{"formula": "zinc-blende GaSb", "sg": "F-43m", "case": "(110) surface, 6.6 Å film", "xc": "hybrid DFT (HSE06)", "electron affinity [eV]": 4.25, "lab value": "electron affinity = 4.06 eV (single crystal, (110) face, photoelectric threshold minus gap)"}
{"formula": "Sn3Si5Ge8", "sg": "P1", "case": "neutral Ge vacancy (site 5 of 8), 32-atom cell, from the pure elements", "xc": "DFT (PBE)", "remark": "doubtful", "formation energy [eV]": 2.22}
{"formula": "hexagonal TiClF", "sg": "P6_3/mmc", "case": "(11-20) facet, 6.1 Å thick", "xc": "DFT (PBEsol)", "remark": "doubtful", "work function [eV]": 3.88}
{"formula": "trigonal ZrOsP", "sg": "P31m", "case": "substitutional arsenic impurity at the phosphorus site (As_P) (next to 6 Os and 3 Zr), substitution level 1/9", "xc": "LAK", "remark": "doubtful: the average over energy may be far from the value at the Fermi level itself, and can even change the other way", "density of states within about 0.4 eV of the Fermi level [states/eV per atom]": 0.419}
{"formula": "orthorhombic GeSi3O8", "sg": "Immm", "xc": "HSE06@PBE", "calculated band gap [eV]": 5.87}
{"formula": "orthorhombic Au6SnGe", "sg": "Pmm2", "xc": "PBE+D3", "density of states within about 0.4 eV of the Fermi level [states/eV per atom]": 0.290}
{"formula": "monoclinic IrCoSi2", "sg": "P2_1", "case": "(100) facet, 9.1 Å thick", "xc": "DFT (PBE)", "remark": "doubtful: it includes the strain energy of another functional's geometry", "surface energy [J/m2]": 2.12}
{"formula": "LaY", "sg": "R3m", "case": "(11-20) surface, 7.4 Å film", "xc": "DFT (r2SCAN)", "work function [eV]": 2.81}
{"formula": "hexagonal Ni2CuIn", "sg": "P-6m2", "xc": "DFT (PBEsol)", "density of states within about 0.4 eV of the Fermi level [states/eV per atom]": 0.748}
{"formula": "trigonal YScInN3", "sg": "P3m1", "case": "(11-20) facet, 5.0 Å thick", "xc": "revPBE", "electron affinity [eV]": 2.62}
{"formula": "orthorhombic Zn3S2Se", "sg": "Imm2", "case": "(010) facet, 11.6 Å thick", "xc": "HSE06@PBE", "ionization energy [eV]": 6.50}
{"formula": "monoclinic Sn2S3Se", "sg": "C2/m", "xc": "PET-OMAD-S+D3(BJ) (machine-learned potential)", "volume [Å³/atom]": 21.8}